First-principles data

## CuSiO3 (P-1), double counting: following, bands: r2scan, kelvin: 600
r2SCAN+DMFT at 600 K, paramagnetic results
paramagnet's largest lasting local moment along one axis by DMFT: 0.90 μB
largest instantaneous local moment along one axis by DMFT: 0.95 μB

## TlRhO3 (Fd-3m), double counting: following, bands: r2scan, kelvin: 600
r2SCAN+DMFT at 600 K, paramagnetic results
paramagnet's largest lasting local moment along one axis by DMFT: 0.00 μB
largest instantaneous local moment along one axis by DMFT: 1.28 μB

## MgNiBO4 (Pnma), double counting: following, bands: r2scan, kelvin: 600
r2SCAN+DMFT at 600 K, paramagnetic results
paramagnet's largest lasting local moment along one axis by DMFT: 0.97 μB

## pyrochlore Lu2V2O7 (Fd-3m), double counting: following, bands: r2scan, kelvin: 600
r2SCAN+DMFT at 600 K, paramagnetic results
paramagnet's largest lasting local moment along one axis by DMFT: 0.98 μB
largest instantaneous local moment along one axis by DMFT: 1.51 μB

## CuSnO3 (Cc), double counting: following, bands: r2scan, kelvin: 600
r2SCAN+DMFT at 600 K, paramagnetic results
paramagnet's largest lasting local moment along one axis by DMFT: 0.90 μB
largest instantaneous local moment along one axis by DMFT: 0.95 μB

## CrVO3 (R-3), double counting: following, bands: r2scan, kelvin: 600
r2SCAN+DMFT at 600 K, paramagnetic results
paramagnet's largest lasting local moment along one axis by DMFT: 2.87 μB
largest instantaneous local moment along one axis by DMFT: 3.01 μB

## alpha-Cu3V2O8 (P-1), double counting: following, bands: pbesol, kelvin: 600
PBEsol+DMFT at 600 K, paramagnetic results
paramagnet's largest lasting local moment along one axis by DMFT: 0.88 μB
largest instantaneous local moment along one axis by DMFT: 0.96 μB

## V2SiO4 (Fd-3m), double counting: following, bands: r2scan, kelvin: 600
r2SCAN+DMFT at 600 K, paramagnetic results
paramagnet's largest lasting local moment along one axis by DMFT: 2.87 μB

## clinopyroxene CaMnSi2O6, double counting: following, bands: pbesol, kelvin: 600
PBEsol+DMFT at 600 K, paramagnetic results
paramagnet's largest lasting local moment along one axis by DMFT: 4.85 μB
largest instantaneous local moment along one axis by DMFT: 4.87 μB

## BeMn2F6 (Pnma), double counting: following, bands: r2scan, kelvin: 600
r2SCAN+DMFT at 600 K, paramagnetic results
paramagnet's largest lasting local moment along one axis by DMFT: 4.93 μB
largest instantaneous local moment along one axis by DMFT: 4.94 μB

## NiAlBO4 (Pnma), double counting: following, bands: pbesol, kelvin: 600
PBEsol+DMFT at 600 K, paramagnetic results
paramagnet's largest lasting local moment along one axis by DMFT: 1.89 μB
largest instantaneous local moment along one axis by DMFT: 1.92 μB

## Cu3SnO5 (Pna21), double counting: following, bands: r2scan, kelvin: 600
r2SCAN+DMFT at 600 K, paramagnetic results
paramagnet's largest lasting local moment along one axis by DMFT: 0.90 μB
largest instantaneous local moment along one axis by DMFT: 0.96 μB

## HgNiO3 (R-3c), double counting: following, bands: r2scan, kelvin: 600
r2SCAN+DMFT at 600 K, paramagnetic results
paramagnet's largest lasting local moment along one axis by DMFT: 0.00 μB
largest instantaneous local moment along one axis by DMFT: 1.21 μB

## BaSr7Ti4Tc4O24 (P4/mmm), double counting: following, kelvin: 600
r2SCAN+DMFT at 600 K, paramagnetic results
paramagnet's largest lasting local moment along one axis by DMFT: 2.45 μB

## Ni7O8 (Fm-3m), double counting: following, bands: r2scan, kelvin: 600
r2SCAN+DMFT at 600 K, paramagnetic results
paramagnet's largest lasting local moment along one axis by DMFT: 1.87 μB
largest instantaneous local moment along one axis by DMFT: 1.91 μB

## BiNi2ScO6 (R3), double counting: following, bands: r2scan, kelvin: 600
r2SCAN+DMFT at 600 K, paramagnetic results
paramagnet's largest lasting local moment along one axis by DMFT: 1.86 μB
largest instantaneous local moment along one axis by DMFT: 1.90 μB

## CuB2O4 (P42/mnm), double counting: following, bands: pbesol, kelvin: 600
PBEsol+DMFT at 600 K, paramagnetic results
paramagnet's largest lasting local moment along one axis by DMFT: 0.90 μB
largest instantaneous local moment along one axis by DMFT: 0.94 μB

## monoclinic CuO (C2/c), double counting: following, bands: pbesol, kelvin: 600
PBEsol+DMFT at 600 K, paramagnetic results
paramagnet's largest lasting local moment along one axis by DMFT: 0.83 μB
largest instantaneous local moment along one axis by DMFT: 0.94 μB

## CoBe4Al (F-43m), double counting: fixed, bands: r2scan, kelvin: 600
r2SCAN+DMFT at 600 K with a fixed double counting, paramagnetic results
paramagnet's largest lasting local moment along one axis by DMFT: 0.06 μB
largest instantaneous local moment along one axis by DMFT: 1.28 μB

## Cu3GeSi2O9 (Pmma), double counting: following, bands: r2scan, kelvin: 600
r2SCAN+DMFT at 600 K, paramagnetic results
paramagnet's largest lasting local moment along one axis by DMFT: 0.87 μB
largest instantaneous local moment along one axis by DMFT: 0.94 μB

## V2O3 (Pbcn), double counting: following, kelvin: 600
r2SCAN+DMFT at 600 K, paramagnetic results
paramagnet's largest lasting local moment along one axis by DMFT: 1.92 μB
largest instantaneous local moment along one axis by DMFT: 2.14 μB

## VO (P63/mmc), double counting: following, kelvin: 600
r2SCAN+DMFT at 600 K, paramagnetic results
paramagnet's largest lasting local moment along one axis by DMFT: 2.80 μB
largest instantaneous local moment along one axis by DMFT: 2.89 μB